When VWGe2Si2 in P4mm is calculated with MS-PBEl, the calculated band gap is 0.00 eV. We ran AM05 on tetragonal TiZnIn<sub>2</sub> in No. 123 (with the lattice vectors of ScZnIn<sub>2</sub>) and found that its calculated band gap is 0.00 eV.